Relaxed structures from a DFT study of these cases:
- an S vacancy with added Cl near the interface of amorphous SiO2 on monolayer MoS2
- an S vacancy near the interface of amorphous SiO2 on monolayer MoS2

They can include metastable forms and reference structures, such as a clean host or a free molecule. Learned potentials proposed many of the starting structures, and made any amorphous part.

A periodic cell (ClH8Mo16O86S31Si41, charge -4, net moment 1 μB), relaxed in r2SCAN+rVV10:
183
Lattice="12.6898 0 0 0 10.9897 0 0 0 22.2049" pbc="T T T"
S 1.072 0.978 1.133
S 4.242 0.984 1.14
S 2.655 3.749 1.111
S 7.388 1.029 1.183
S 9.009 3.74 1.244
S 12.14 3.739 1.175
S 5.856 3.764 1.164
S 1.045 6.483 1.178
S 4.257 6.495 1.159
S 2.658 9.22 1.218
S 5.842 9.241 1.216
S 9.021 9.233 1.245
S 12.16 9.218 1.242
S 10.587 0.962 1.259
S 7.424 6.506 1.275
S 10.589 6.492 1.262
Mo 1.085 2.823 2.649
Mo 4.231 2.839 2.643
Mo 2.655 0.108 2.721
Mo 5.808 0.114 2.744
Mo 2.661 5.553 2.662
Mo 4.245 8.299 2.746
Mo 8.901 0.106 2.78
Mo 12.266 0.066 2.77
Mo 7.394 2.838 2.77
Mo 10.599 2.827 2.78
Mo 12.187 5.546 2.768
Mo 5.806 5.567 2.755
Mo 9.01 5.561 2.813
Mo 1.071 8.291 2.767
Mo 7.421 8.34 2.795
Mo 10.613 8.314 2.817
S 7.351 1.028 4.349
S 10.601 0.958 4.288
S 1.149 1.081 4.3
S 4.188 1.084 4.272
S 5.724 3.744 4.292
S 12.272 3.713 4.303
S 1.126 6.401 4.301
S 4.19 6.421 4.293
S 7.39 6.487 4.339
S 2.664 9.246 4.285
S 5.801 9.257 4.298
S 9.003 9.257 4.348
S 9 3.722 4.351
S 10.62 6.463 4.353
S 12.215 9.229 4.353
H 4.969 9.649 6.227
H 10.561 0.885 6.494
H 10.936 6.118 6.706
O 4.578 9.876 7.089
O 10.57 0.988 7.463
O 10.817 6.268 7.661
H 9.983 7.794 7.671
O 9.407 8.581 7.686
O 0.297 2.181 7.842
O 10.745 3.627 7.803
Cl 2.372 3.958 7.856
Si 11.403 2.178 8.145
O 7.012 9.503 8.164
Si 5.451 9.827 8.419
Si 10.679 4.985 8.652
Si 8.264 8.705 8.789
O 3.033 1.546 9.048
Si 1.515 2.225 8.985
O 5.336 0.236 9.224
O 7.748 7.266 9.34
O 9.223 5.075 9.389
O 4.853 8.675 9.416
O 5.358 2.785 9.669
O 6.496 5.018 9.67
O 11.877 5.03 9.747
O 0.875 0.756 9.762
Si 4.445 1.458 9.765
O 11.237 1.991 9.777
Si 7.881 5.798 9.936
O 8.774 9.482 10.118
O 1.109 3.197 10.315
Si 12.15 0.843 10.483
Si 5.426 4.146 10.505
O 11.21 10.488 10.487
Si 0.465 4.62 10.646
O 3.98 4.832 10.58
O 1.566 5.82 10.584
Si 4.406 8.65 10.945
Si 9.7 10.385 11.037
O 9.004 0.872 11.187
Si 2.993 5.844 11.319
O 3.619 7.31 11.281
O 3.403 9.865 11.33
O 4.294 1.313 11.394
O 7.949 5.748 11.564
O 5.721 8.762 11.916
O 12.422 1.142 12.08
O 5.812 3.968 12.099
O 10.401 5.668 12.063
O 9.027 3.315 12.246
Si 3.671 0.146 12.299
O 0.031 4.66 12.25
Si 8.542 1.777 12.438
Si 9.011 4.937 12.442
O 6.92 1.724 12.571
O 9.724 9.749 12.555
O 0.66 9.692 12.659
O 2.302 0.701 12.939
O 2.815 5.471 12.907
Si 11.764 5.77 12.916
O 12.378 7.267 12.868
Si 0.74 0.299 12.996
Si 6 2.866 13.256
Si 5.853 9.453 13.375
O 4.714 10.613 13.45
Si 0.547 8.403 13.617
O 7.322 10.043 13.614
O 9.099 0.995 13.776
Si 8.894 10.358 13.809
O 4.603 2.375 13.94
O 2.023 7.79 13.938
O 8.756 5.214 14.006
Si 2.578 6.299 14.27
O 0.265 0.523 14.526
O 6.859 3.399 14.547
O 11.338 5.542 14.47
O 5.633 8.342 14.523
O 12.575 8.942 15.018
Si 9.852 5.622 15.113
O 3.994 6.375 15.067
O 9.413 9.698 15.178
O 1.47 5.612 15.254
Si 4 2.46 15.447
O 2.764 3.471 15.475
O 9.356 7.083 15.592
Si 4.867 7.575 15.706
Si 0.122 10.408 15.691
O 3.478 1.022 15.956
Si 6.728 3.22 16.154
Si 1.75 4.408 16.306
O 9.872 4.524 16.295
Si 9.24 8.536 16.287
O 5.15 3.02 16.449
O 3.873 8.614 16.453
O 1.489 10.364 16.553
O 11.628 10.928 16.623
O 7.538 1.914 16.704
O 0.448 3.527 16.753
O 5.934 7.034 16.816
O 7.351 4.492 16.953
O 7.808 8.792 17.025
Si 2.556 0.435 17.149
O 10.463 8.591 17.317
Si 8.872 4.514 17.567
O 2.413 4.971 17.677
O 9.521 0.675 17.935
O 1.79 1.616 17.931
Si 6.664 8.024 17.912
Si 3.861 9.034 18.028
Si 11.103 0.423 18.068
Si 8.336 1.747 18.121
Si 0.535 2.63 18.133
O 3.488 10.601 18.17
O 11.887 1.79 18.447
O 9.262 5.839 18.358
O 9.044 3.18 18.454
O 5.411 8.875 18.523
O 12.631 7.996 18.656
O 2.725 8.141 18.74
Si 11.148 8.639 18.784
O 11.322 10.223 19.146
O 7.264 1.294 19.227
O 7.44 7.428 19.187
O 0.866 3.653 19.332
Si 2.028 4.81 19.272
Si 1.325 7.779 19.519
Si 8.883 6.786 19.62
O 1.404 6.193 19.81
O 10.092 7.881 19.756
O 3.36 4.374 20.05
H 7.45 1.293 20.172
O 1.125 8.743 20.77
O 8.738 5.819 20.864
H 3.293 4.193 21.006
H 1.735 8.822 21.528
H 8.288 6.077 21.695

A periodic cell (ClH8Mo16O86S31Si41, net moment 1 μB), relaxed in r2SCAN+rVV10:
183
Lattice="12.6898 0 0 0 10.9897 0 0 0 22.2049" pbc="T T T"
S 0.814 0.033 1.543
S 3.998 0.034 1.538
S 7.166 0.013 1.526
S 10.339 0.008 1.524
S 5.57 2.739 1.543
S 8.757 2.746 1.528
S 11.942 2.739 1.538
S 0.8 5.537 1.483
S 4.02 5.524 1.488
S 7.167 5.489 1.522
S 10.344 5.497 1.52
S 2.418 8.269 1.548
S 5.592 8.263 1.512
S 8.758 8.261 1.518
S 11.91 8.26 1.521
S 2.409 2.765 1.587
Mo 2.402 4.665 3
Mo 0.814 1.829 3.123
Mo 4.009 1.828 3.121
Mo 7.172 1.836 3.092
Mo 10.341 1.834 3.089
Mo 5.579 4.582 3.081
Mo 8.76 4.583 3.077
Mo 11.931 4.591 3.072
Mo 0.808 7.344 3.072
Mo 4.013 7.338 3.067
Mo 7.177 7.333 3.065
Mo 10.335 7.333 3.075
Mo 2.41 10.102 3.094
Mo 5.585 10.084 3.085
Mo 8.749 10.078 3.08
Mo 11.918 10.078 3.088
S 7.171 0.004 4.646
S 8.76 2.756 4.644
S 11.914 2.776 4.629
S 0.829 5.507 4.623
S 3.981 5.502 4.617
S 7.171 5.502 4.628
S 10.341 5.5 4.628
S 2.412 8.25 4.627
S 5.597 8.236 4.619
S 8.749 8.242 4.633
S 11.916 8.242 4.64
S 4.009 10.983 4.649
S 10.324 10.984 4.631
S 5.6 2.762 4.652
S 0.804 10.976 4.658
Cl 2.413 2.612 4.867
H 4.87 8.742 6.867
O 11.154 1.359 7.133
H 11.803 6.694 7.199
O 4.622 9.527 7.367
H 10.79 0.551 7.509
O 10.983 3.964 7.669
H 10.249 8.356 7.703
O 11.033 6.646 7.777
O 9.715 9.167 7.755
O 0.644 2.739 7.917
Si 11.702 2.566 8.049
O 7.209 9.867 8.006
Si 5.667 10.094 8.458
Si 10.84 5.265 8.633
O 5.287 0.658 8.681
Si 8.432 9.088 8.737
O 3.11 2.153 8.857
O 8.03 7.563 9.096
Si 1.558 2.341 9.21
O 9.344 5.307 9.234
O 5.523 3.133 9.434
Si 4.573 1.838 9.503
O 6.624 5.417 9.479
O 11.401 2.252 9.63
O 0.932 0.923 9.769
O 12.002 5.141 9.751
Si 8.046 6.118 9.787
O 5.552 9.318 9.87
O 8.743 9.818 10.143
O 4.057 5.124 10.248
Si 5.546 4.511 10.272
O 1.321 3.474 10.364
O 1.656 6.07 10.436
O 11.202 10.752 10.414
Si 12.149 1.073 10.462
Si 0.588 4.882 10.701
O 3.715 7.645 10.68
Si 3.148 6.196 11.033
O 9.122 1.233 11.134
O 4.419 1.545 11.088
Si 4.543 8.948 11.057
Si 9.706 10.7 11.056
O 3.471 10.137 11.292
O 8.124 6.082 11.406
O 5.877 4.366 11.861
O 12.44 1.478 12.005
O 10.569 5.984 11.992
Si 3.755 0.508 12.129
O 9.149 3.667 12.18
O 0.19 4.996 12.286
O 6.985 2.138 12.402
Si 8.61 2.148 12.372
Si 9.154 5.291 12.361
O 5.453 8.742 12.388
O 0.748 10.083 12.506
O 3.137 5.968 12.649
O 9.747 10.099 12.567
O 2.373 1.15 12.657
O 12.54 7.615 12.745
Si 0.847 0.674 12.885
Si 11.894 6.141 12.903
Si 6.065 3.299 13.053
O 4.78 0.093 13.321
Si 0.703 8.778 13.457
O 7.311 10.337 13.514
Si 5.788 9.828 13.551
O 9.068 1.347 13.726
O 4.661 2.787 13.693
O 2.225 8.235 13.683
Si 8.859 10.713 13.794
O 8.877 5.601 13.912
Si 2.788 6.748 14.024
O 6.884 3.905 14.325
O 0.462 0.883 14.431
O 11.415 6.009 14.45
O 1.603 6.021 14.89
O 4.147 6.846 14.915
O 0.068 9.284 14.877
O 5.546 9.118 14.972
Si 9.908 6.053 15.067
Si 4.064 2.853 15.205
O 2.823 3.853 15.209
O 9.35 10.103 15.189
O 9.324 7.487 15.529
Si 0.279 10.738 15.573
O 3.562 1.405 15.712
Si 6.771 3.677 15.927
Si 4.821 7.976 15.853
Si 1.805 4.831 15.979
O 5.197 3.425 16.225
O 9.926 5.01 16.3
Si 9.245 8.915 16.274
O 7.608 2.359 16.397
O 11.751 0.228 16.476
O 0.509 3.953 16.452
O 1.63 10.715 16.454
O 3.665 8.7 16.726
O 7.368 4.921 16.786
Si 2.677 0.852 16.947
O 5.928 7.404 16.91
O 7.861 9.145 17.112
O 10.527 8.932 17.239
O 2.445 5.453 17.339
Si 8.845 4.924 17.503
O 9.605 1.122 17.59
O 1.895 2.065 17.67
Si 11.165 0.84 17.844
Si 8.364 2.111 17.824
Si 0.613 3.06 17.83
O 3.65 0.102 17.993
Si 6.672 8.415 17.965
Si 3.856 9.488 18.133
O 11.978 2.208 18.178
O 8.954 3.542 18.334
O 9.152 6.171 18.456
O 5.445 9.343 18.541
O 12.673 8.515 18.702
Si 11.158 9.097 18.716
H 6.774 0.818 18.769
Si 2.111 5.261 18.933
O 7.342 1.571 18.952
O 0.97 4.091 19.027
O 11.271 10.701 19.015
O 2.721 8.91 19.123
O 7.404 7.827 19.28
H 3.944 4.105 19.498
O 1.551 6.616 19.574
Si 8.886 7.239 19.643
Si 1.317 8.213 19.59
O 10.108 8.32 19.694
O 3.451 4.886 19.758
O 8.858 6.556 21.1
O 0.928 8.771 21.051
H 8.076 6.072 21.38
H 1.59 8.703 21.752

A periodic cell (ClH8Mo16O86S31Si41, charge +1), relaxed in r2SCAN+rVV10:
183
Lattice="12.6898 0 0 0 10.9897 0 0 0 22.2049" pbc="T T T"
S 10.405 0.002 1.543
S 8.82 2.747 1.545
S 12.003 2.744 1.549
S 10.415 5.499 1.542
S 8.822 8.254 1.541
S 0.883 0.03 1.566
S 4.067 0.032 1.57
S 7.227 0.009 1.553
S 5.639 2.745 1.564
S 2.476 2.77 1.614
S 0.913 5.522 1.56
S 4.044 5.515 1.572
S 7.222 5.489 1.555
S 2.489 8.272 1.597
S 5.644 8.259 1.556
S 11.99 8.252 1.555
Mo 0.869 1.838 3.131
Mo 4.082 1.839 3.136
Mo 7.24 1.839 3.115
Mo 10.404 1.835 3.106
Mo 2.475 4.622 3.14
Mo 5.637 4.583 3.119
Mo 8.826 4.579 3.1
Mo 12.004 4.591 3.1
Mo 0.884 7.349 3.125
Mo 4.073 7.346 3.133
Mo 7.24 7.333 3.096
Mo 10.403 7.333 3.101
Mo 2.477 10.115 3.134
Mo 5.65 10.088 3.124
Mo 8.816 10.075 3.102
Mo 11.986 10.082 3.113
S 11.973 2.771 4.649
S 0.866 0.01 4.685
S 4.076 0.016 4.685
S 7.245 0.007 4.675
S 5.67 2.756 4.681
S 8.829 2.755 4.667
S 0.871 5.525 4.681
S 4.073 5.522 4.688
S 7.242 5.501 4.659
S 10.405 5.5 4.654
S 5.676 8.25 4.668
S 8.816 8.241 4.658
S 2.475 8.274 4.686
S 11.973 8.254 4.673
S 10.387 10.986 4.652
Cl 2.471 2.764 4.772
O 11.134 1.4 7.119
H 4.537 8.54 7.284
O 4.546 9.495 7.387
H 10.744 0.614 7.517
O 10.972 4.001 7.665
H 11.998 6.924 7.723
H 10.185 8.331 7.689
O 9.637 9.136 7.697
O 11.073 6.689 7.847
O 0.626 2.762 7.911
O 7.148 9.85 7.977
Si 11.683 2.601 8.054
Si 5.616 10.087 8.46
O 5.247 0.659 8.624
Si 10.826 5.284 8.661
Si 8.377 9.081 8.715
O 3.082 2.152 8.832
O 7.979 7.56 9.095
Si 1.534 2.342 9.209
O 9.31 5.316 9.201
O 5.497 3.12 9.419
Si 4.544 1.828 9.481
O 6.597 5.404 9.472
O 11.376 2.264 9.623
O 0.897 0.923 9.743
O 11.988 5.13 9.769
Si 8.014 6.113 9.786
O 5.523 9.323 9.874
O 8.712 9.832 10.1
O 4.032 5.107 10.236
Si 5.522 4.494 10.268
O 1.304 3.464 10.371
O 1.637 6.061 10.431
O 11.166 10.757 10.384
Si 12.118 1.073 10.451
O 3.706 7.628 10.647
Si 0.576 4.872 10.722
Si 3.133 6.185 11.027
Si 9.671 10.701 11.034
O 9.09 1.233 11.119
O 4.391 1.512 11.058
Si 4.514 8.935 11.063
O 3.432 10.115 11.291
O 8.109 6.069 11.4
O 5.854 4.352 11.852
O 12.413 1.471 11.992
O 10.553 5.963 11.994
Si 3.724 0.492 12.118
O 9.123 3.657 12.177
O 0.178 4.989 12.301
O 6.959 2.128 12.402
Si 8.583 2.138 12.368
Si 9.133 5.279 12.365
O 5.422 8.727 12.39
O 0.714 10.076 12.496
O 9.709 10.085 12.537
O 2.344 1.143 12.637
O 3.126 5.969 12.64
O 12.512 7.606 12.743
Si 0.818 0.666 12.877
Si 11.872 6.131 12.914
Si 6.041 3.29 13.053
O 4.755 0.086 13.304
Si 0.676 8.773 13.452
Si 5.76 9.82 13.549
O 7.285 10.32 13.51
O 9.047 1.328 13.713
O 4.635 2.779 13.684
O 2.201 8.232 13.669
Si 8.836 10.694 13.779
O 8.854 5.593 13.914
Si 2.765 6.747 14.017
O 6.857 3.903 14.322
O 0.437 0.878 14.422
O 11.391 5.999 14.458
O 1.576 6.018 14.873
O 4.12 6.843 14.912
O 0.045 9.278 14.872
O 5.508 9.122 14.973
Si 9.884 6.04 15.074
Si 4.035 2.849 15.197
O 2.79 3.845 15.194
O 9.34 10.082 15.169
O 9.3 7.472 15.542
Si 0.256 10.734 15.566
O 3.539 1.401 15.707
Si 6.739 3.676 15.925
Si 4.792 7.973 15.852
Si 1.775 4.827 15.961
O 5.163 3.43 16.219
O 9.898 4.997 16.308
Si 9.226 8.908 16.269
O 7.571 2.355 16.394
O 0.48 3.953 16.442
O 1.607 10.71 16.447
O 11.73 0.222 16.474
O 3.634 8.689 16.732
O 7.338 4.917 16.789
Si 2.651 0.85 16.941
O 5.905 7.405 16.905
O 7.842 9.148 17.106
O 10.506 8.925 17.243
O 2.419 5.454 17.32
Si 8.815 4.912 17.507
O 9.579 1.122 17.574
O 1.866 2.063 17.661
Si 11.138 0.843 17.834
Si 8.33 2.1 17.816
Si 0.586 3.059 17.819
O 3.621 0.1 17.992
Si 6.65 8.42 17.954
Si 3.834 9.489 18.129
O 11.95 2.209 18.174
O 8.914 3.53 18.342
O 9.126 6.151 18.474
O 5.424 9.346 18.536
H 6.722 0.814 18.729
O 12.641 8.519 18.745
Si 11.127 9.104 18.72
O 7.315 1.54 18.943
Si 2.088 5.26 18.911
O 0.946 4.093 19.017
O 11.239 10.708 19.014
O 2.704 8.912 19.134
O 7.381 7.827 19.272
H 3.993 4.192 19.363
O 1.527 6.61 19.57
Si 8.862 7.242 19.636
Si 1.304 8.207 19.594
O 3.434 4.881 19.73
O 10.076 8.327 19.703
O 8.822 6.572 21.11
O 0.964 8.745 21.087
H 8.109 5.95 21.281
H 1.715 8.802 21.687

A periodic cell (ClH8Mo16O86S31Si41, charge +1), relaxed in HSE06+D3(BJ):
183
Lattice="12.6898 0 0 0 10.9897 0 0 0 22.2049" pbc="T T T"
S 10.394 0.039 1.549
S 10.405 5.535 1.548
S 8.812 8.291 1.546
S 7.217 0.046 1.559
S 0.872 0.068 1.572
S 4.058 0.07 1.577
S 2.466 2.806 1.622
S 5.629 2.781 1.573
S 8.809 2.784 1.552
S 11.994 2.78 1.557
S 7.212 5.525 1.562
S 0.904 5.557 1.567
S 4.034 5.551 1.579
S 2.479 8.309 1.603
S 5.634 8.296 1.561
S 11.979 8.289 1.559
Mo 0.859 1.874 3.12
Mo 4.072 1.875 3.125
Mo 7.231 1.875 3.103
Mo 10.393 1.872 3.092
Mo 5.627 4.619 3.107
Mo 8.816 4.615 3.087
Mo 11.993 4.628 3.087
Mo 2.465 4.658 3.13
Mo 0.872 7.385 3.11
Mo 4.064 7.382 3.118
Mo 7.23 7.37 3.081
Mo 10.393 7.37 3.086
Mo 5.641 10.124 3.109
Mo 8.806 10.112 3.087
Mo 11.976 10.118 3.098
Mo 2.466 10.152 3.118
S 7.236 0.042 4.64
S 10.377 0.032 4.617
S 5.662 2.793 4.65
S 8.819 2.792 4.634
S 11.961 2.808 4.616
S 7.234 5.539 4.626
S 10.395 5.537 4.62
S 0.859 5.564 4.647
S 2.464 8.309 4.648
S 5.668 8.285 4.632
S 8.806 8.278 4.622
S 11.963 8.29 4.636
S 0.856 0.044 4.651
S 4.066 0.051 4.651
Cl 2.461 2.801 4.733
S 4.064 5.56 4.655
O 11.126 1.425 7.086
H 4.521 8.578 7.204
O 4.529 9.526 7.335
H 10.723 0.647 7.477
O 10.974 4.011 7.665
H 12.019 6.934 7.736
H 10.152 8.283 7.688
O 9.595 9.077 7.674
O 11.097 6.694 7.837
O 0.622 2.76 7.891
Si 11.682 2.607 8.035
O 7.121 9.828 7.957
Si 5.591 10.088 8.425
O 5.24 0.66 8.612
Si 10.835 5.295 8.653
Si 8.348 9.065 8.702
O 3.073 2.147 8.826
O 7.947 7.562 9.134
Si 1.524 2.336 9.188
O 9.32 5.343 9.188
O 5.485 3.109 9.43
Si 4.532 1.819 9.475
O 6.616 5.369 9.482
O 11.376 2.252 9.598
O 0.887 0.915 9.71
O 11.992 5.14 9.761
Si 8.017 6.105 9.795
O 5.472 9.309 9.823
O 8.701 9.858 10.056
O 4.051 5.11 10.245
O 1.287 3.454 10.35
Si 5.529 4.478 10.28
Si 12.116 1.063 10.426
O 1.651 6.039 10.421
O 11.153 10.757 10.371
Si 0.577 4.866 10.709
O 3.701 7.616 10.672
O 4.374 1.488 11.044
Si 3.137 6.17 11.034
Si 4.51 8.929 11.046
Si 9.655 10.703 11.009
O 9.083 1.235 11.112
O 3.425 10.096 11.294
O 8.119 6.043 11.406
O 5.852 4.334 11.863
O 12.424 1.448 11.964
O 10.556 5.95 11.994
Si 3.717 0.474 12.111
O 9.144 3.644 12.192
O 0.18 4.987 12.284
O 5.459 8.748 12.345
O 6.977 2.134 12.427
Si 8.596 2.131 12.372
Si 9.145 5.264 12.372
O 0.721 10.054 12.495
O 9.678 10.068 12.501
O 2.34 1.12 12.636
O 3.113 5.945 12.641
O 12.499 7.598 12.745
Si 0.815 0.645 12.862
Si 11.874 6.12 12.906
Si 6.056 3.291 13.074
O 4.752 0.076 13.29
Si 0.673 8.755 13.451
Si 5.764 9.819 13.528
O 7.282 10.328 13.525
O 9.071 1.307 13.701
O 4.661 2.773 13.713
O 2.184 8.194 13.675
Si 8.839 10.679 13.762
O 8.872 5.582 13.919
Si 2.759 6.717 14.019
O 6.866 3.915 14.337
O 0.412 0.866 14.397
O 11.404 5.976 14.449
O 1.592 5.979 14.889
O 4.121 6.824 14.895
O 5.494 9.1 14.933
O 0.052 9.271 14.868
Si 9.904 6.029 15.073
O 9.358 10.056 15.139
Si 4.069 2.842 15.225
O 2.814 3.819 15.224
O 9.332 7.461 15.535
Si 0.273 10.727 15.549
O 3.598 1.395 15.747
Si 4.796 7.956 15.824
Si 6.763 3.68 15.937
Si 1.795 4.798 15.981
O 5.192 3.438 16.239
O 9.922 4.998 16.313
Si 9.239 8.897 16.251
O 7.591 2.354 16.394
O 1.646 10.707 16.388
O 11.774 0.207 16.489
O 0.506 3.921 16.463
O 3.646 8.664 16.713
O 7.371 4.909 16.806
Si 2.676 0.824 16.941
O 5.918 7.392 16.865
O 7.846 9.132 17.068
O 10.502 8.926 17.241
O 2.429 5.429 17.338
O 9.609 1.115 17.548
Si 8.848 4.896 17.517
O 1.878 2.019 17.67
Si 11.159 0.828 17.834
Si 8.362 2.087 17.804
Si 0.612 3.025 17.835
Si 6.66 8.399 17.917
O 3.615 0.053 18
Si 3.839 9.444 18.117
O 11.973 2.186 18.19
O 8.95 3.509 18.334
O 9.16 6.114 18.505
O 5.43 9.307 18.515
H 6.755 0.806 18.719
O 12.643 8.515 18.746
Si 11.129 9.093 18.715
O 7.358 1.519 18.935
Si 2.094 5.241 18.924
O 0.981 4.051 19.034
O 11.236 10.695 19.014
O 2.711 8.853 19.112
O 7.399 7.804 19.225
H 4.027 4.235 19.382
O 1.495 6.581 19.565
Si 8.87 7.23 19.632
Si 1.303 8.181 19.588
O 10.083 8.313 19.695
O 3.443 4.898 19.75
O 8.796 6.599 21.118
O 0.99 8.721 21.08
H 8.06 6.015 21.303
H 1.729 8.711 21.692

A periodic cell (ClH8Mo16O86S31Si41, net moment 1 μB), relaxed in HSE06+D3(BJ):
183
Lattice="12.6898 0 0 0 10.9897 0 0 0 22.2049" pbc="T T T"
S 7.138 0.062 1.544
S 10.308 0.056 1.542
S 8.728 2.794 1.549
S 7.141 5.535 1.545
S 10.313 5.543 1.541
S 0.759 5.583 1.502
S 4.001 5.571 1.506
S 5.566 8.31 1.53
S 8.73 8.307 1.536
S 11.878 8.307 1.536
S 0.783 0.083 1.561
S 3.971 0.084 1.557
S 2.379 2.814 1.609
S 5.544 2.786 1.567
S 11.911 2.786 1.561
S 2.389 8.315 1.566
Mo 2.373 4.721 2.996
Mo 0.781 1.875 3.126
Mo 3.984 1.875 3.123
Mo 7.145 1.883 3.094
Mo 10.31 1.881 3.09
Mo 5.558 4.626 3.085
Mo 8.731 4.63 3.08
Mo 11.894 4.635 3.076
Mo 0.775 7.393 3.067
Mo 3.986 7.385 3.064
Mo 7.15 7.38 3.064
Mo 10.306 7.381 3.073
Mo 2.38 10.149 3.089
Mo 5.558 10.131 3.082
Mo 8.72 10.125 3.077
Mo 11.888 10.125 3.084
S 0.774 0.028 4.634
S 3.981 0.037 4.625
S 7.143 0.049 4.624
S 10.294 0.039 4.609
S 5.575 2.809 4.635
S 8.731 2.802 4.626
S 11.881 2.822 4.611
S 0.796 5.559 4.601
S 3.954 5.553 4.595
S 7.147 5.552 4.612
S 10.308 5.55 4.611
S 2.382 8.296 4.601
S 5.569 8.284 4.594
S 8.721 8.291 4.61
S 11.887 8.291 4.616
Cl 2.383 2.643 4.841
H 4.896 8.846 6.75
O 11.152 1.375 7.112
H 11.854 6.687 7.231
O 4.615 9.567 7.318
H 10.791 0.566 7.477
O 10.991 3.963 7.684
H 10.216 8.299 7.713
O 9.676 9.104 7.745
O 11.071 6.639 7.783
O 0.645 2.728 7.917
Si 11.705 2.562 8.046
O 7.187 9.842 8.004
Si 5.645 10.089 8.439
Si 10.855 5.266 8.641
O 5.289 0.65 8.709
Si 8.407 9.067 8.74
O 3.105 2.134 8.872
O 8.001 7.558 9.147
Si 1.551 2.322 9.21
O 9.358 5.327 9.231
Si 4.564 1.825 9.523
O 5.508 3.121 9.462
O 6.648 5.375 9.505
O 11.403 2.225 9.619
O 0.925 0.902 9.754
O 12.009 5.134 9.762
Si 8.054 6.103 9.809
O 5.491 9.273 9.819
O 8.734 9.834 10.119
Si 5.556 4.493 10.301
O 4.084 5.136 10.274
O 1.308 3.45 10.364
O 1.67 6.035 10.443
O 11.191 10.74 10.422
Si 12.148 1.051 10.454
Si 0.592 4.862 10.707
O 3.689 7.637 10.741
O 9.117 1.227 11.146
O 4.405 1.533 11.105
Si 3.15 6.176 11.062
Si 4.536 8.94 11.054
Si 9.692 10.694 11.051
O 3.473 10.129 11.303
O 8.14 6.048 11.425
O 5.878 4.344 11.889
O 12.452 1.446 11.995
O 10.577 5.965 12.008
Si 3.751 0.492 12.144
O 9.174 3.648 12.21
O 0.193 4.982 12.289
O 7.006 2.141 12.444
Si 8.626 2.135 12.393
Si 9.17 5.27 12.383
O 5.494 8.765 12.352
O 0.76 10.053 12.524
O 9.717 10.075 12.552
O 2.37 1.122 12.68
O 3.121 5.929 12.67
O 12.534 7.598 12.762
Si 0.844 0.646 12.89
Si 11.9 6.121 12.912
Si 6.082 3.296 13.091
O 4.777 0.078 13.329
Si 0.705 8.752 13.475
Si 5.793 9.822 13.545
O 7.309 10.341 13.549
O 9.093 1.321 13.732
O 4.69 2.776 13.74
O 2.212 8.187 13.708
Si 8.864 10.693 13.796
O 8.898 5.584 13.932
Si 2.783 6.707 14.046
O 0.433 0.862 14.424
O 6.896 3.913 14.357
O 11.43 5.981 14.458
O 1.619 5.975 14.927
O 4.15 6.814 14.915
O 5.534 9.083 14.944
O 0.078 9.267 14.89
Si 9.931 6.036 15.082
O 9.37 10.073 15.179
Si 4.101 2.841 15.252
O 2.848 3.821 15.26
O 9.357 7.471 15.538
Si 0.299 10.722 15.573
O 3.626 1.394 15.772
Si 4.827 7.949 15.84
Si 6.799 3.675 15.956
Si 1.826 4.795 16.02
O 5.229 3.428 16.263
O 9.952 5.006 16.322
Si 9.257 8.898 16.274
O 7.631 2.352 16.412
O 1.675 10.704 16.407
O 11.801 0.199 16.515
O 0.537 3.913 16.494
O 3.679 8.667 16.721
O 7.404 4.907 16.821
O 5.943 7.381 16.885
Si 2.705 0.819 16.965
O 7.863 9.123 17.091
O 10.521 8.924 17.259
O 2.455 5.422 17.379
Si 8.882 4.901 17.53
O 9.639 1.108 17.578
O 1.907 2.01 17.698
Si 8.398 2.091 17.827
Si 11.188 0.816 17.864
Si 0.641 3.016 17.867
Si 6.682 8.385 17.944
O 3.645 0.044 18.018
Si 3.862 9.434 18.136
O 12.002 2.175 18.215
O 8.995 3.513 18.342
O 9.191 6.124 18.507
O 5.452 9.293 18.536
O 12.671 8.501 18.721
Si 11.157 9.078 18.732
H 6.816 0.795 18.775
O 7.388 1.541 18.959
Si 2.116 5.236 18.968
O 11.266 10.68 19.036
O 1.008 4.038 19.066
O 2.728 8.839 19.113
O 7.423 7.792 19.249
H 3.973 4.136 19.555
O 1.513 6.579 19.589
Si 1.315 8.179 19.6
Si 8.895 7.218 19.658
O 10.112 8.298 19.707
O 3.458 4.902 19.803
O 8.83 6.574 21.127
O 0.958 8.751 21.059
H 8.038 6.114 21.41
H 1.615 8.661 21.758
